At the r2SCAN level, Sc2NiP [Amm2] shows a V/N of 16.7 Å^3/atom. According to PBEsol, Ta3W2Cu [P4/mmm] has a V/N of 16.0 Å^3/atom. At the SevenNet-l3i5 (machine-learned potential) level, Ba2SiSe4 [P21/m] shows a V/N of 31.8 Å^3/atom. At the PET-MAD-S 1.6 (machine-learned potential) level, TaNi5 [F-43m] (-1.2% uniaxial strain parallel to [111]) shows a V/N of 11.5 Å^3/atom.